Mg3Y4Ir (space group P4/mmm)
functional: r²SCAN
density of states within about 0.4 eV of the Fermi level: 0.756 states/eV per atom

Co₇Pd₄Ni₅ (space group Pmm2)
functional: PBEsol
density of states within about 0.4 eV of the Fermi level: 1.138 states/eV per atom
spin polarisation near the Fermi level: -68.90 %
largest spin moment on one atom: 1.856 μB

Au₃Ag₃Ga (space group P6₃/m)
functional: LDA
density of states within about 0.4 eV of the Fermi level: 0.281 states/eV per atom

Sr₂Rh₄CuSb₃ (space group P-4m2), neutral interstitial hydrogen, calculated in a cell of 30 atoms
functional: PBEsol
density of states within about 0.4 eV of the Fermi level: 0.597 states/eV per atom

LaCu2Sb2S2O4 (space group Fmmm), Mn substituting for Cu, 1 in 6
functional: rVV10
density of states within about 0.4 eV of the Fermi level: 0.277 states/eV per atom
spin polarisation near the Fermi level: 43.10 %
net spin moment of the cell: 2.984 μB
largest spin moment on one atom: 3.045 μB

Ca₂Pd₃Si (space group R-3m), arsenic substitutional on silicon, 1 of 4 replaced
functional: PBEsol
density of states within about 0.4 eV of the Fermi level: 0.385 states/eV per atom

Fe₂PtPdNi₈ (space group P4/mmm), neutral missing nickel atom (site 3 of 3), calculated in a cell of 48 atoms
functional: PBEsol
density of states within about 0.4 eV of the Fermi level: 1.043 states/eV per atom
spin polarisation near the Fermi level: -44.00 %
net spin moment of the cell: 43.84 μB
largest spin moment on one atom: 2.942 μB

PbMn₂O₆ (space group P-31m), aluminum substitutional on manganese, 1 of 6 replaced
functional: r²SCAN
remark: not the ground state
density of states within about 0.4 eV of the Fermi level: 0.275 states/eV per atom
spin polarisation near the Fermi level: 91.30 %
net spin moment of the cell: 14 μB
largest spin moment on one atom: 2.732 μB

RuPtNi₂Al₄ (space group P4/mmm), copper substitutional on nickel (site 1 of 2), 1 of 8 replaced
functional: r²SCAN
density of states within about 0.4 eV of the Fermi level: 0.358 states/eV per atom

HfTaNb₆ (space group Amm2), manganese substitutional on tantalum, 25% Mn-doped
functional: HISS
density of states within about 0.4 eV of the Fermi level: 0.903 states/eV per atom

YPt5Pd2 (space group Pbam)
functional: r2SCAN+SOC
density of states within about 0.4 eV of the Fermi level: 0.945 states/eV per atom

PtPd₉Au₂ (space group P4/mmm), copper substitutional on palladium (site 2 of 4), 1 of 18 replaced
functional: r²SCAN
density of states within about 0.4 eV of the Fermi level: 1.346 states/eV per atom